{"compound": "monoclinic Sn2GeSi3N8", "space_group": "Pm", "system": "+0.75% shear, axes [010] and [100]", "method": "HSE06@PBE", "calculated energy gap [eV]": 3.2}
{"compound": "tetragonal Au2CuAg", "space_group": "P4/mmm", "system": "lattice parameters set to AgCuZn2 values", "method": "DFT-LDA", "calculated energy gap [eV]": 0.0}
{"compound": "orthorhombic lithium tetrabromogallate", "space_group": "Cmmm", "system": "lattice parameters set to LiAlBr4 values", "method": "PBE0", "calculated energy gap [eV]": 3.1}
{"compound": "trigonal SnSi4C5", "space_group": "P3m1", "method": "PBE+D3(BJ)", "calculated energy gap [eV]": 1.0}